Computed values

hexagonal-diamond Ge (P63/mmc), at 3 GPa by PET-OMAD-S (machine-learned potential) -> shear modulus (VRH average) 42.33 GPa, E_Hill 107.8 GPa, elastic stiffness coefficient c11 137.6 GPa, elastic stiffness coefficient c12 51.67 GPa, elastic stiffness coefficient c13 43.21 GPa, elastic stiffness coefficient c33 161.0 GPa [expt.: Ge (Fd-3m) at ambient pressure: shear modulus = 55.7 GPa (isotropic average), Young's modulus = 138 GPa]
aluminum niobium carbide AlNbC2 (No. 156) by GGA-PBE -> enthalpy of formation -0.02 eV/atom
rock-salt KBr (Fm-3m), at 3 GPa by GGA-PBEsol -> bulk modulus K 29 GPa [expt.: KBr (NaCl structure, Fm-3m) at ambient pressure: bulk modulus = 14.8 GPa (298 K, adiabatic)]
TaWNb2 intermetallic (No. 225) by PET-MAD-S 1.6 (machine-learned potential) -> bulk modulus K 149 GPa
C15 YNi2 by PET-OMAD-S (machine-learned potential) -> bulk modulus K 122 GPa
NbRuNiAl intermetallic (No. 99) by GGA-PBEsol -> elastic stiffness coefficient c13 187.6 GPa, elastic stiffness coefficient c33 251.6 GPa, elastic stiffness coefficient c44 89.87 GPa, polarization-averaged intraband plasma energy 4.715 eV, basal-plane Drude plasma energy ħω_p 4.822 eV, intraband plasma frequency ω_p (E ∥ c) 4.492 eV
hafnium molybdenum nitride Hf3MoN4 (No. 187), on the lattice of Hf3ZrN4 by GGA-PBEsol -> nearest-neighbor distance averaged over all atoms 2.248 angstrom, mean distance between the molybdenum site and the 6 closest atoms 2.227 angstrom
InAl3Sb4 (P-43m) by GW (G0W0@PBE) -> theoretical minimum vertical band gap 1.417 eV